Calculated properties

We ran HSE06 on r2SCAN geometries on an O atom (bonded to 2 In and 1 Ga; to 3 In and 1 Ga without the defect; 3.31 Å from the defect) at an O vacancy holding two H (charge +2; as one H on metal and a hydroxyl; the missing O was bonded to 1 In and 2 Ga; nearest metals Ga at 1.8 Å, Ga at 2.0 Å, In at 2.6 Å, In at 3.3 Å and In at 3.3 Å) in amorphous In-Ga-O with In:Ga = 2:1 (remark: such values missed their lab check; a learned potential made the glass; includes a lasting rearrangement of the glass) and found that its quadrupole coupling C_Q of ¹⁷O is -3.37 MHz. We ran RPBE//rev-vdW-DF2 on RhCl3 adsorbed on Al/Rh-terminated RhAl(110) precovered with 11.9 H per nm² (1.01 nm² cell) (remark: the same calculation in rev-vdW-DF2 missed its lab check on clean surfaces; it may split as it lands; an adsorbed state may be short-lived) and found that its change in adsorption energy from the clean surface (positive if weaker) is 0.03 eV. When an extra Au atom in organosilicate glass (SiCOH) with CH2 as a quarter of its bridges (total charge +3, E_F halfway between the band edges, sample mean over cells with the metal at each cell's lowest-energy site) is calculated with HSE06 on r2SCAN geometries (remark: not checked against measurements; the glass is a bond-switching model), the solution energy (against a free Au atom) is 6.32 eV. We ran r2SCAN+rVV10 on polar orthorhombic (Pca21) HfO2 with Ba on 6.25% of the cation sites and W on 6.25% of the cation sites (fully relaxed, one Hf28Ba2W2O64 SQS, uniform shift-across (SA) switching path through Pbcm, O passing through the cation planes) and found that its volume per cation site (at the transition state) is 33.48 Å³ and its computed band gap (at the transition state) is 2.60 eV. When polar orthorhombic (Pca21) Hf0.5Zr0.5O2 with Zn on 3.12% of the cation sites and W on 3.12% of the cation sites (cell and ions relaxed to zero stress, single Hf15Zr15ZnWO64 SQS cell, single-domain state, 1 along the long axis, 3 along P measured from the fluorite phase) is calculated with r2SCAN+rVV10 (remark: not checked against measurements), the elastic constant C11 is 358 GPa, the elastic constant C22 is 388 GPa, the elastic constant C33 is 377 GPa, the elastic constant C23 is 126 GPa, the elastic constant C13 is 103 GPa and the elastic constant C12 is 138 GPa. We ran r²SCAN on polar orthorhombic (Pca21) HfO2 with Ca on 6.25% of the cation sites and W on 6.25% of the cation sites (stress-free, one quasi-random Hf28Ca2W2O64 cell, uniform polarization reversal with the polar and spacer layers swapping roles) (remark: not checked against measurements) and found that its energy of the reversed state relative to the start, with the dopants left in place is -4.1 meV per formula unit and its spontaneous polarization (half the charge switched along c) is 51.3 μC/cm². When an O interstitial next to an O interstitial in m-ZrO2 (q = -2, point group C1) is calculated with r²SCAN, the bond length O-O (at the defect) is 1.438 Å and the net spin moment is 0 μB. We ran r²SCAN on polar orthorhombic (Pca21) HfO2 with La on 6.25% of the cation sites and compensating vacancies on 1.56% of the O sites (clamped to the polar phase's (001) plane at +1% biaxial strain, in its own lowest orientation, one quasi-random Hf30La2O63 cell) (remark: not checked against measurements) and found that its energy relative to the polar Pca21 film is -5.5 meV per formula unit. When Bi on the Hf site in monoclinic HfO2 (space group P21/c) (charge 0, spin 1/2, about C1 symmetry, nucleus: O with 2 Hf at 2.06 to 2.07 Å and 1 Bi at 2.19 Å, 2.19 Å from the atom with the most spin) is calculated with HSE (remark: this charge is never the stable one), the isotropic ¹⁷O hyperfine coupling a is -16.2 MHz, the axial ¹⁷O hyperfine coupling b (A∥ = a + 2b) is -13.5 MHz, the net spin on the atom (in its Voronoi cell) is 0.079 electrons, the net s spin on the atom (in its PAW sphere) is 0.002 electrons and the net p spin on the atom (in its PAW sphere) is 0.068 electrons. We ran HSE on W on the Ga site in wurtzite GaN (charge +1, spin 1, about C3v symmetry, nucleus: W with 4 N at 1.98 to 2.03 Å, part of the defect and with the most spin) (remark: transition-metal guests' couplings missed their lab check; the orbital term is left out, and may be large; the isotropic part lacks core polarization; in a test radical the isotropic part was over 25% off the all-electron value) and found that its axial ¹⁸³W hyperfine coupling b (A∥ = a + 2b) is 5.17 MHz. We ran HSE on the H interstitial in cuprite Cu2O (total magnetization (μB): 1 for q = 0, 0 for q = -1, metastable minimum for q = -1) and found that its transition level above valence band (0/-1) is 1.68 eV and its transition level below conduction band (0/-1) is 0.35 eV. We ran optB86b-vdW on r2SCAN geometries on Pt migration by the vacancy mechanism in TiSi2 (space group Cmcm) (on Ti's site, paired with a vacancy of Ti, axes a < c < b) (remark: not checked against measurements) and found that its solute-vacancy binding energy (positive if they attract) is 0.30 eV.